formula & functional & remark & TS Pt···C distance (bond cleavage) [Å] & C-O bond length in the transition state (forming bond) [Å] & net Bader charge on the adsorbate in the activated complex [e] & ZPE difference between transition state and initial state [eV] \\
\hline
surface reaction Pt(CH2CHCH2)(ads) + O(ads) → Pt(ads) + CH2CH(CH2)O(ads) on Pt(111) & rev-vdW-DF2 & the saddle has no imaginary mode on a rigid slab; the saddle is only one stage's, and another may be higher; the barrier may be too low, as DFT didn't follow the whole path; DFT didn't follow the whole path & 2.33 & 1.52 & -0.45 & -0.03 \\